| Compound | Symmetry | Functional | Formation energy from the elements [eV per atom] |
|---|---|---|---|
| ordered Mg$_{0.5}$Cd$_{0.5}$S | Cmmm | r2SCAN+rVV10 | -1.17 |